First-principles data

At the DFT-r2SCAN level, Ag₅NiSn₂ [No. 25] (+2.25% shear deformation between [001] and [010]) shows a DOS within ~0.2 eV of E_F of 0.339 states/eV per atom, an elastic strain energy of 0.398 meV atom⁻¹ and a shear stress τ of 0.292 GPa. At the DFT-PBEsol level, a sheet of SeSnTe shows a DOS within ~0.2 eV of E_F of 0.403 states/eV per atom. According to PW91, Fe₂P₂Sr [No. 139] has a DOS within ~0.2 eV of E_F of 0.474 states/eV per atom. According to DFT-PBEsol, ordered PdNiGe₀.₅Si₁.₅ [No. 6] (ε_biax = -1.5% in the (001) plane) has a DOS within ~0.2 eV of E_F of 0.302 states/eV per atom, an elastic strain energy of 4.163 meV atom⁻¹ and an average in-plane stress (tensile positive) of -3.359 GPa. According to PBE+D3(BJ), AgCu₂Ge [No. 6] (in the unit cell of AgCu₂Sn) has a DOS within ~0.2 eV of E_F of 0.304 states/eV per atom. At the DFT-PBEsol level, In₃Ni₂ [No. 164] shows a DOS within ~0.2 eV of E_F of 0.339 states/eV per atom. According to DFT (LDA), As₄Cs₄GaV [No. 23] (under biaxial strain of -3.6% in the (010) plane, other dimensions fixed) has a DOS within ~0.2 eV of E_F of 0.183 states/eV per atom and a largest atomic spin magnetic moment of 0.000 μ_B. At the DFT-PBE level, VSe [P63/mmc] (on the lattice of NiSe) (remark: doubtful) shows a DOS within ~0.2 eV of E_F of 1.019 states/eV per atom, an ab-plane unscreened plasma frequency of 3.601 eV and an in-plane ρ_0 × λ (⊥ c) of 13.57 10⁻¹⁶ Ω m². At the SCAN level, BaPb2Sb2 [Cmc21] (remark: doubtful) shows a DOS within ~0.2 eV of E_F of 0.222 states/eV per atom. At the DFT-r2SCAN level, MnP-type NiSi shows a DOS within ~0.2 eV of E_F of 0.233 states/eV per atom. According to DFT-PBE, Cl₆Rb₂W [No. 225] has a DOS within ~0.2 eV of E_F of 1.345 states/eV per atom, a shear modulus (VRH average) of 5.12 GPa, a Young's modulus (Voigt–Reuss–Hill average) of 13.19 GPa, a second-order elastic constant C11 of 15.57 GPa, a second-order elastic constant C12 of 7.85 GPa and a second-order elastic constant C44 of 6.18 GPa. At the DFT-PBE level, Fe2Ni [C2/m] shows a DOS within ~0.2 eV of E_F of 0.802 states/eV per atom, a spin polarization ratio near the Fermi energy of -38.82 % and a largest atomic spin magnetic moment of 2.598 μ_B.